AsBiTe₄Tl₂ (space group P2/m) / r²SCAN+rVV10 / normalized first moment of the occupied Te 5s projected density of states about the VBM: -11.06 eV / number of electrons in occupied 5p states per Te atom: 4.3 / normalized first moment of the occupied Te 5p projected density of states about the VBM: -2.53 eV
Br₈H₂RbU (space group P1̄) / r²SCAN+rVV10 / normalized first moment of the occupied H 1s projected density of states about the VBM: -5.21 eV / number of electrons in occupied 4p states per Br atom: 5.2 / normalized first moment of the occupied Br 4p projected density of states about the VBM: -1.75 eV
Cs₃I₄In (space group Cmmm) / r²SCAN+rVV10 / normalized first moment of the occupied I 5p projected density of states about the VBM: -1.25 eV
Ag₂P₂S₁₁Ti₂ (space group Pnma) / r²SCAN+rVV10 / normalized first moment of the occupied S 3p projected density of states about the VBM: -3.24 eV
BaAg2SiTe2S2 (space group C2) / r²SCAN+rVV10 / normalized first moment of the occupied Te 5s projected density of states about the VBM: -11.60 eV / number of electrons in occupied 5p states per Te atom: 4.7 / normalized first moment of the occupied Te 5p projected density of states about the VBM: -3.07 eV / number of electrons in occupied 3p states per S atom: 4.9 / normalized first moment of the occupied S 3p projected density of states about the VBM: -4.01 eV
CaCl₆K₂Pb (space group P2₁/c) / r²SCAN+rVV10 / normalized first moment of the occupied Cl 3p projected density of states about the VBM: -1.52 eV
K2HfSeS2 (space group Cmcm) / r²SCAN+rVV10 / normalized first moment of the occupied S 3p projected density of states about the VBM: -2.30 eV
Cl₆K₂PbSr (space group P2₁/c) / r²SCAN+rVV10 / normalized first moment of the occupied Cl 3p projected density of states about the VBM: -1.51 eV
I₆KNaSn₂ (space group R3) / r²SCAN+rVV10 / normalized first moment of the occupied I 5p projected density of states about the VBM: -2.51 eV
Br₇TeY₃ (space group Cm) / r²SCAN+rVV10 / normalized first moment of the occupied Br 4p projected density of states about the VBM: -2.28 eV
AsCl₂Cs₅S₄ (space group Amm2) / r²SCAN+rVV10 / normalized first moment of the occupied S 3p projected density of states about the VBM: -1.17 eV / number of electrons in occupied 3p states per Cl atom: 5.8 / normalized first moment of the occupied Cl 3p projected density of states about the VBM: -2.01 eV
Ag₂Se₃TeY₂ (space group Cm) / r²SCAN+rVV10 / normalized first moment of the occupied Te 5p projected density of states about the VBM: -2.52 eV / number of electrons in occupied 4p states per Se atom: 4.8 / normalized first moment of the occupied Se 4p projected density of states about the VBM: -3.01 eV